DFT results

Crystal  Symmetry  System  Functional  Remark  Result  measured
InSnSb  R3m  Tl substituting for In (site 1 of 2), 1 in 8  TM  -  density of states within about 0.4 eV of the Fermi level 0.422 states/eV per atom  -
CaMg5As4  P-3m1  (11-20) surface, 6.4 Å film  HSE06  -  ionization potential 4.90 eV  -
HfPdSi(010) surface  P21/m  slab thickness = 7.8 Å  r2SCAN+D3(BJ)  -  density of states within about 0.2 eV of the Fermi level 0.489 states/eV per atom  -
W8Ge2GaSi13  Cm  intermediate defect pair  mBEEF  doubtful: it includes the strain energy of another functional's geometry  interaction energy of the pair (negative for attraction) 0.317 eV  -
1T-PtSe2  P-3m1  neutral Pt interstitial, 27 atoms/cell  optB86b-vdW  -  density of states within about 0.4 eV of the Fermi level 0.357 states/eV per atom  -
Sr3Pt4Al4  I-42m  neutral Pt interstitial, 33-atom cell, from the pure elements  HSE06  doubtful: it includes the strain energy of another functional's geometry  formation energy 0.37 eV  -
La5AgPb3  P63/mcm  -  SevenNet-0 (machine-learned potential)  -  formation energy -0.56 eV per atom  -
wurtzite-derived BeSiN2  -  Ag incorporated on the Si sublattice, 1/8 substitution  TASK  -  computed widest gap near the Fermi level 4.879 eV; computed gap between filled and empty levels 0.804 eV  -
ilmenite CdSnO3  R-3  Rh incorporated on the Cd sublattice, 1/8 substitution  optB88-vdW  -  computed widest gap near the Fermi level 0.873 eV; computed gap between filled and empty levels 0.000 eV  undoped CdSnO3 (ilmenite, R-3): band gap = 3.07 eV
AuGaTe3  P-1  -  PBEsol  -  lattice constant a 6.623 Å; lattice constant b 6.967 Å; lattice constant c 7.080 Å; density 7.479 g/cm³; mean distance to the nearest neighbour 2.641 Å; shortest distance between two atoms 2.614 Å  -
Ti3Se4  P63/m  -  HSE06  -  density of states within about 0.4 eV of the Fermi level 0.360 states/eV per atom  -
ordered InP0.625As0.375  P3m1  Si incorporated on the P sublattice (site 5 of 5), 1/15 substitution  PBEsol  -  substitution energy 1.53 eV  -
CuZn2Al  Pmmn  -  MACE-MPA-0 (machine-learned potential)  -  lowest optical phonon at the zone centre (negative if imaginary) 82.60 cm⁻¹  -
AgAsS  Pnma  -  SOGGA11-X  doubtful  computed widest gap near the Fermi level 2.538 eV; computed gap between filled and empty levels 2.538 eV  -
ScPdNi4  F-43m  Y incorporated on the Sc sublattice, 1/4 substitution  optPBE-vdW  -  density of states within about 0.4 eV of the Fermi level 1.371 states/eV per atom  -
MgAu8Al2  C2/m  (100) surface, 13.8 Å film  WC  doubtful  density of states within about 0.2 eV of the Fermi level 0.230 states/eV per atom  -